Simulation summary

(111)-oriented silicon with its outermost atoms capped 1:1 by OH, Br atom (no bond to the surface; accepting 3 H bonds from O) of reacted HBr (split into Br (with no bond to the surface) and H (on O)), adsorbed at an areal density of 0.87/nm² by r2SCAN ΔSCF on r2SCAN+rVV10 geometries (remark: its lab check passed, but had no case like this; an idealized termination; other products may be lower) => Br 3d5/2 binding energy (referenced to the vacuum level of the adsorbate-free surface, calibrated to one measured line) 72.89 eV
clean Mo(110) surface, Br atom (bonded to 3 Mo of the surface) of adsorbed atomic Br, adsorbed at an areal density of 0.89/nm² by PBEsol ΔSCF on r2SCAN+rVV10 geometries => Br 3d5/2 BE (vs. E_F, one-point calibration to experiment) 69.73 eV
clean TiN(100), Br atom (in Br3Si; bonded to Si) of reacted SiBr4 (split into Br3Si (on Ti) and Br (on Ti)), adsorbed at an areal density of 0.86/nm² by RPBE ΔSCF on r2SCAN+rVV10 geometries (remark: its lab check passed, but had no case like this; other products may be lower; a charge-transfer final state, so the main line may lie higher) => Br 3d5/2 BE (vs. E_F, one-point calibration to experiment) 69.78 eV
pristine (001) facet of C54-type TiSi2, Br atom (bonded to Ti, and to Ti of the surface; Br-Ti 2.52 Å, Br-surface Ti 2.58 Å; one of 2 alike) of intact adsorbed TiBr4, adsorbed at an areal density of 0.64/nm² by RPBE ΔSCF on r2SCAN+rVV10 geometries (remark: its lab check passed, but had no case like this; the thin slab distorts; the surface is metastable, as it has a lower form; partly dissociated, with a bond stretched by over 18%) => Br 3d5/2 BE (vs. E_F, one-point calibration to experiment) 69.48 eV